Calculated properties

[PBEsol+U] cubic Ba2TiRuO6 in Fm-3m: density of states within about 0.4 eV of the Fermi energy = 0.549 states/eV per atom
[SG4] InSnBi in F-43m: density of states within about 0.4 eV of the Fermi energy = 0.413 states/eV per atom
[PBEsol] tetragonal Nb2CoIr5 in I4/mmm: density of states within about 0.4 eV of the Fermi energy = 0.544 states/eV per atom, highest phonon frequency at q = 0 for the cell used in the calculation = 225.9 cm-1, enthalpy of mixing ΔH_mix from the Pm-3m end members NbIr3 and NbCo3 = 13.89 meV atom⁻¹
[PBEsol] hexagonal NbPdGe in P-62m, neutral Nb-on-Ge antisite (next to 3 Nb and 6 Pd), calculated in a cell of 27 atoms (remark: doubtful: the average over energy may be far from the value at the Fermi level itself, and can even change the other way): density of states within about 0.4 eV of the Fermi energy = 0.747 states/eV per atom
[v2-sregTM] Pd4Au3 in C2/m: density of states within about 0.4 eV of the Fermi energy = 1.105 states/eV per atom
[r2SCAN+SOC] PdZrWSe6, Sb substituting for Se (site 4 of 6) in a sheet, 1 in 18: density of states within about 0.4 eV of the Fermi energy = 0.267 states/eV per atom
[r2SCAN] monoclinic ordered Fe5Sn0.5Si0.5 in C2/m: density of states within about 0.4 eV of the Fermi energy = 0.601 states/eV per atom, spin polarization near E_F = -35.51 %, largest on-site spin moment = 2.690 μ_B
[vdW-DF2] monoclinic Mg6Tl3InGa6 in C2: density of states within about 0.4 eV of the Fermi energy = 0.392 states/eV per atom
[r2SCAN] TiMn3 in P3m1, neutral Mn vacancy (site 1 of 5), 36-atom cell (remark: doubtful): density of states within about 0.4 eV of the Fermi energy = 0.960 states/eV per atom, spin polarization near E_F = 6.70 %, total magnetization of the cell = 13.76 μ_B, largest on-site spin moment = 3.437 μ_B
[PBEsol] rhombohedral Mg4RhPd2Ag in R-3m, neutral vacant Pd site, calculated in a cell of 32 atoms: density of states within about 0.4 eV of the Fermi energy = 0.401 states/eV per atom
[PBEsol] hexagonal RhB: density of states within about 0.4 eV of the Fermi energy = 0.131 states/eV per atom
[PBEsol] tetragonal ordered LaGa0.5Al3.5 in P-4m2, Tl-on-Al substitution (site 3 of 5), dopant: Tl, 7.14%: density of states within about 0.4 eV of the Fermi energy = 0.495 states/eV per atom
[PBEsol] cubic IrSn2 in Fm-3m, In-on-Sn substitution, substituted fraction x = 1/16: density of states within about 0.4 eV of the Fermi energy = 0.449 states/eV per atom
[OFR2] tetragonal NbMnPd2 in P4/mmm: density of states within about 0.4 eV of the Fermi energy = 0.523 states/eV per atom, spin polarization near E_F = -77.03 %, largest on-site spin moment = 3.083 μ_B
[GAM] monoclinic ScZr5N6 in C2/m, O-on-N substitution (site 1 of 2), substituted fraction x = 1/18: density of states within about 0.4 eV of the Fermi energy = 0.324 states/eV per atom
[r2SCAN] orthorhombic Y4AsTe3 in Cmmm: density of states within about 0.4 eV of the Fermi energy = 0.433 states/eV per atom